crystal, system, method, remark, result
HfCp2Cl2 adsorbed on bare α-MoO3(010), molecularly adsorbed at 0.77 per nm², r2SCAN+rVV10, "the gap nearly closes, so it's sensitive to the cell and method", shortest nonbonded distance from adsorbate Hf to surface O 3.60 Å; largest change in Hf-Cl bond length on adsorption 0.023 Å; largest change in Hf-C bond length on adsorption -0.017 Å
HfCl4 on the TiN(111) surface with a full monolayer of O substituting for the next N layer, molecularly adsorbed at 1.08 per nm², r2SCAN+rVV10, "an idealized termination; at best metastable, as a reacted form is lower in r2SCAN+rVV10", shortest nonbonded distance from adsorbate Hf to surface O 3.60 Å; largest change in Hf-Cl bond length on adsorption 0.004 Å